Calculated properties

compound; symmetry; case; method; result
GdHBrF; R-3m, no. 166; -; DFT-HSE06; theoretical band gap 5.43 eV
Ag(SO2)(AsF6); P21/c; -; DFT-r2SCAN; "depth of the self-trapped hole's level 1.94 eV; hole self-trapping energy 0.89 eV; hole hopping barrier 0.30 eV"
Ag2CdSiTe4; Pc; (010) surface; DFT-r2SCAN; surface energy 0.17 J/m²
Rb2As3; Fmmm; -; r2SCAN+rVV10; "density 3.81 g/cm³; energy above competing phases -22 meV/atom; cohesive energy 2.71 eV/atom"